Computed values

* surface reaction RhCl(CO)<sub>2</sub>(ads) + Al(ads) → Rh(CO)<sub>2</sub>(ads) + AlCl(ads) on Rh(111): harmonic transition-state theory on rev-vdW-DF2 (remark: this method missed its lab check on barriers; the saddle is only one stage's, and another may be higher; DFT didn't follow the whole path) log10 of the forward rate constant in s⁻¹ (200 °C, per site at unit coverages) 10.4, log10 of the forward rate constant in s⁻¹ (300 °C, per site at unit coverages) 10.8, log10 of the forward rate constant in s⁻¹ (400 °C, per site at unit coverages) 11.1, log10 of the backward rate constant in s⁻¹ (300 °C, per site at unit coverages) 4.0
* the reaction Si2H6* → SiH3SiH2* + H* on Si-terminated NbSi2(10-12): harmonic transition-state theory on optB88-vdW//rev-vdW-DF2 (remark: the same calculation in rev-vdW-DF2 missed its lab check on barriers; it probably has a faster way to split) log10 of the forward rate constant in s⁻¹ (200 °C) 13.0, log10 of the forward rate constant in s⁻¹ (300 °C) 13.1, log10 of the forward rate constant in s⁻¹ (400 °C) 13.1, log10 of the backward rate constant in s⁻¹ (300 °C, per site at unit coverages) 7.2, log10 of the reaction probability per collision from the gas (300 °C) 0.0
* *AlH<sub>3</sub>I → *AlH<sub>3</sub> + *I on Al<sub>3</sub>Ti(110) (Al-terminated): harmonic transition-state theory on rev-vdW-DF2 (remark: this method missed its lab check on barriers) log10 of the forward rate constant in s⁻¹ (200 °C) 9.6, log10 of the forward rate constant in s⁻¹ (300 °C) 10.1, log10 of the forward rate constant in s⁻¹ (400 °C) 10.4, log10 of the backward rate constant in s⁻¹ (300 °C, per site at unit coverages) 10.1
* cleavage of adsorbed IrO(hfac) into surface-bound IrO and hexafluoroacetylacetonate fragments on Ir(211), hfac: hexafluoroacetylacetonate: harmonic transition-state theory on RPBE//rev-vdW-DF2 (remark: the saddle is mainly another motion than the bond's breaking) log10 of the forward rate constant in s⁻¹ (200 °C) 8.4, log10 of the forward rate constant in s⁻¹ (300 °C) 9.2, log10 of the forward rate constant in s⁻¹ (400 °C) 9.7, log10 of the backward rate constant in s⁻¹ (300 °C, per site at unit coverages) 0.1
* the reaction CH3C(N)NCHO* → CH3C(N)NCO* + H* on Cu(111): harmonic transition-state theory on rev-vdW-DF2 (remark: this method missed its lab check on barriers) log10 of the forward rate constant in s⁻¹ (200 °C) 4.0, log10 of the forward rate constant in s⁻¹ (300 °C) 5.8, log10 of the forward rate constant in s⁻¹ (400 °C) 7.1, log10 of the backward rate constant in s⁻¹ (300 °C, per site at unit coverages) 7.8
* CH<sub>2</sub>C(CH)CH<sub>2</sub>(ads) → CH<sub>2</sub>C(C)CH<sub>2</sub>(ads) + H(ads) on the Ru(0001) surface: harmonic transition-state theory on rev-vdW-DF2 (remark: this method missed its lab check on barriers) log10 of the forward rate constant in s⁻¹ (200 °C) 11.1, log10 of the forward rate constant in s⁻¹ (300 °C) 11.5, log10 of the forward rate constant in s⁻¹ (400 °C) 11.8, log10 of the backward rate constant in s⁻¹ (300 °C, per site at unit coverages) 8.0
* CHCHCCHC(ads) → CHCCHC(ads) + CH(ads) on Co(0001): harmonic transition-state theory on rev-vdW-DF2 (remark: this method missed its lab check on barriers) log10 of the forward rate constant in s⁻¹ (200 °C) 1.8, log10 of the forward rate constant in s⁻¹ (300 °C) 3.9, log10 of the forward rate constant in s⁻¹ (400 °C) 5.3, log10 of the backward rate constant in s⁻¹ (300 °C, per site at unit coverages) 4.0
* C–B bond scission in BC* to give C* and B* on Mo(321): harmonic transition-state theory on optB88-vdW//rev-vdW-DF2 (remark: the same calculation in rev-vdW-DF2 missed its lab check on barriers; only an estimate, as no saddle converged) log10 of the forward rate constant in s⁻¹ (200 °C) 3.4, log10 of the forward rate constant in s⁻¹ (300 °C) 5.1, log10 of the forward rate constant in s⁻¹ (400 °C) 6.3, log10 of the backward rate constant in s⁻¹ (300 °C, per site at unit coverages) 9.5